First-principles data

When a sheet of GeCrTe₃ (under an in-plane biaxial strain of +4%) is calculated with PBE, the ionization energy is 5.39 eV.